First-principles data

[AM05] cubic TiN (Fm-3m), constrained to the ZrN lattice: density of states within about 0.2 eV of the Fermi level = 0.574 states/eV per atom, mean Fermi velocity = 5.592 10⁵ m/s
[DFT (LDA)] K3TaNb2O9 (Cmmm) (remark: doubtful: it includes the strain energy of another functional's geometry): energy of formation = -3.03 eV/atom